Calculated properties

1. NbW (Cmme): MACE-MPA-0 (machine-learned potential) formation energy -0.04 eV/atom
2. In2GaAl3P6 (Cm), neutral missing Al atom (site 1 of 2), relative to the pure elements, supercell of 36 atoms: PET-OMat-S (machine-learned potential) formation energy 4.87 eV
3. InScAlN3 (P3m1), neutral antisite In on the Sc sublattice, relative to the pure elements, supercell of 24 atoms: PBEsol formation energy 4.74 eV
4. OsSe2 (Pa-3), (001) surface, 5.9 Å film: PET-OMAD-S (machine-learned potential) surface energy 1.21 J/m2
5. Na6AsPSe8 (P-4), neutral missing Na atom (site 1 of 4), relative to the pure elements, supercell of 32 atoms: PBEsol formation energy 2.53 eV
6. ZrTiN2 (P-6m2), (11-20) surface, 6.1 Å film: r2SCAN density of states within about 0.2 eV of the Fermi level 0.445 states/eV per atom
7. PbGeSe2 (Pmc21): r2SCAN (remark: doubtful: it includes the strain energy of another functional's geometry) formation energy -0.41 eV/atom
8. Ba2AgSb (Fm-3m), (110) surface, 11.8 Å film: HSE06@PBE calculated smallest direct gap 0.791 eV
9. CoRu7Ge4Si4 (P1), close pair: r2SCAN (remark: doubtful: it includes the strain energy of another functional's geometry) interaction energy of the pair (negative for attraction) -0.048 eV
10. GeSi3O8 (C2), Ag substituting for Si (site 2 of 2), 1 in 6: HSE06 calculated widest gap near the Fermi level 2.793 eV, calculated gap between filled and empty levels 0.637 eV, net spin moment of the cell 1 μB, largest spin moment on one atom 0.315 μB
11. Al4P3As (R3m): HSE06 calculated band gap 2.04 eV
12. Ti2GeSi3 (C2): PBEsol (remark: doubtful: it includes the strain energy of another functional's geometry) formation energy -0.61 eV/atom
13. chalcopyrite CuInSe2(110) slab, t_film = 8.2 Å: WC electron affinity 4.19 eV [measured: CuInSe2 (I-42d): electron affinity = 4.58 eV]
14. GeSi9 (R3m), neutral missing Ge atom, supercell size: 40 atoms: LDA calculated gap between filled and empty levels 0.000 eV
15. W2MoGe2Si4 (Cm), neutral Si-on-W antisite (next to 10 Si), 27-atom cell, from the pure elements: PBE (remark: doubtful: it includes the strain energy of another functional's geometry) formation energy 4.81 eV
16. NbMoS4 (P-3m1), neutral missing Nb atom, relative to the pure elements, supercell of 36 atoms: PET-OMat-S (machine-learned potential) (remark: doubtful: it includes the strain energy of another functional's geometry) formation energy 5.65 eV